| crystal | space group | case | method | median mean free path of heat carriers [nm] | median v_g (heat carriers) [km/s] | median τ of heat-carrying phonons [ps] |
|---|---|---|---|---|---|---|
| MnBaLiO3 | Cmcm | at 300 K | r2SCAN+U | 5.6 | 3.0 | 2.5 |
| MnMgSiO5 | P-1 | at 300 K | r2SCAN+U | 2.5 | 2.8 | 0.94 |
| NiSiB2O6 | R-3 | at 600 K | r2SCAN+U | 20 | 5.1 | 3.4 |
| BiKO2 | C2/c | at 300 K | r²SCAN | 29 | 1.7 | 16 |
| gallium(II) sulfide | R-3m | at 300 K | r2SCAN+rVV10 | 100 | 2.5 | 34 |
| HfMn2Se6 | C2/m | at 300 K | r2SCAN+rVV10 | 62 | 1.9 | 29 |
| Ba2CoWO6 | Fm-3m | at 600 K | r2SCAN+U | 10 | 2.6 | 4.0 |
| InCuSeS | R3m | at 300 K | r²SCAN | 95 | 2.2 | 43 |
| Pb2BaBrF5 | P4/nmm | at 300 K | r²SCAN | 7.4 | 1.5 | 4.6 |
| Al2MgSiN4 | I-42m | at 600 K | r²SCAN | 55 | 6.3 | 8.4 |
| barium metaniobate | C2/m | at 300 K | r²SCAN | 8.4 | 2.6 | 3.8 |
| olivine-type Ca2SiSe4 | - | at 300 K | r2SCAN+rVV10 | 32 | 1.8 | 17 |